DFT-r2SCAN run on Ba2H3I in P-3m1 finished: Fröhlich coupling constant for electrons = 1.61, Fröhlich polaron binding energy for electrons = 112.3 meV, effective mass of the large electron polaron = 0.678 m₀, dimensionless Fröhlich parameter α (holes) = 1.73, large hole polaron binding energy = 115.6 meV, electronic dielectric constant used for the polaron calculation = 4.16
r2SCAN+rVV10 run on Cd3MgTe4 in P-43m finished: Fröhlich coupling constant for electrons = 0.39, Fröhlich polaron binding energy for electrons = 8.6 meV, effective mass of the large electron polaron = 0.131 m₀, dimensionless Fröhlich parameter α (holes) = 0.91, large hole polaron binding energy = 20.1 meV, hole large-polaron effective mass = 0.833 m₀
DFT-r2SCAN run on Rb2TiO3 (rubidium metatitanate) in Cmce finished: Fröhlich coupling constant for electrons = 7.73, electronic dielectric constant used for the polaron calculation = 2.85, ε_static (polaron model input) = 7.8, mode-averaged longitudinal polar-optical phonon energy = 38 meV
r2SCAN+U run on monoclinic zinc tungstate finished: Fröhlich coupling constant for electrons = 2.74, Fröhlich polaron binding energy for electrons = 192.3 meV, effective mass of the large electron polaron = 2.703 m₀, electronic dielectric constant used for the polaron calculation = 4.84, ε_static (polaron model input) = 17.8, mode-averaged longitudinal polar-optical phonon energy = 67 meV